Computed values

| Compound | Space group | Case | experimental value | Theory | Remark | Calculated energy band gap [eV] |
|---|---|---|---|---|---|---|
| frankdicksonite (barium difluoride) | - | started as C2/m | band gap 10.6 eV | PBEsol | - | 6.8 |
| Ga₃AuCa₂ | Cm | - | - | PBEsol | - | 0.0 |
| Cs₆OTe₂ | Fm-3m | - | - | HSE06 | - | 2.4 |
| InZn₂Rh₃ | P4/mmm | - | - | HSE12s | - | 0.0 |
| MoN2F4 | P-1 | - | - | rVV10 | doubtful: the gap is so narrow that the bands may be crossed or inverted | 0.1 |
| FeRuZrGe | F-43m | - | - | HSE06 | - | 1.4 |
| TaNi5 | P-62m | -4.5% uniaxial strain along [0001], other dimensions held | - | WC | - | 0.0 |
| AlGa₂BP₄ | Amm2 | -3% uniaxial strain along [010] | - | LDA | - | 0.6 |
| Bi₃AuPt | P2₁/m | - | - | optB86b-vdW | - | 0.0 |
| chalcopyrite zinc silicon diarsenide | - | at 1 GPa | ZnSiAs2 (chalcopyrite, I-42d) at ambient pressure: band gap 1.7 eV (298 K) | PBEsol+D3 | - | 1.0 |
| In3BP4 | Amm2 | - | - | M08-SO | - | 2.4 |
| GaAlPSb | Pmc21 | - | - | HSE06 | - | 0.9 |
| BeCd2S2Se | I-4m2 | - | - | HSE06 | - | 2.3 |
| Ba5Te3SSe | Cm | +3.6% shear strain between [001] and [010] | - | HSE06 | - | 2.3 |
| TiV2Ir | F-43m | - | - | HSE06 | - | 0.0 |
| K₃BrCl₂F₆ | C2/m | - | - | HSE06 | - | 4.9 |
| ZrScP | P4/nmm | on the lattice of ScTiP | - | HSE06 | - | 0.0 |
| Cu₂AgFrSe₂ | C2/m | +1% biaxial strain in the (010) plane | - | r2SCAN | - | 1.8 |
| NiLaSr₂ | P4mm | - | - | HSE06 | - | 0.0 |
| Ca₄AsSeSCl | I-4m2 | +1% uniaxial strain along [100] | - | B3LYP | - | 2.7 |
| Ag₂SrSe₂ | I4/mmm | - | - | HSE06 | - | 1.2 |
| HfSH₂ | R3m | - | - | HISS | - | 1.4 |
| AlMoOCl₄ | C2 | on the lattice of MoTlOCl4 | - | r2SCAN | - | 0.0 |
| AlLaSeS | Pm | - | - | PBEsol+D3 | doubtful: the k-points may have missed a band edge, or a crossing of bands | 1.1 |
| trigonal BaSi2 | P-3m1 | +1.5% biaxial strain in the (0001) plane | unstrained BaSi2 (phase not stated): band gap 1.3 eV (approximate value) | r2SCAN | - | 0.0 |
| Pb2Cd2S3Te | Cm | -0.8% uniaxial strain along [010] | - | HSE06 | - | 1.2 |
| Bi₂ScNaO₆ | R3 | -1.5% biaxial strain in the (0001) plane | - | SCAN0 | - | 2.7 |
| KO₂Cl | Cmcm | - | - | HISS+SOC | - | 4.9 |
| MoY₆O₁₂ | R-3 | -1.5% uniaxial strain along [11-20] | - | HSEsol | - | 3.6 |
| Sr₂CP₂BrI | Cm | - | - | LDA | - | 1.4 |
| CsNaOsO4 | I-4 | on the lattice of RbNaOsO4 | - | HSE06 | - | 2.5 |
| ScInO₃ | R3c | - | - | HSE06 | - | 4.5 |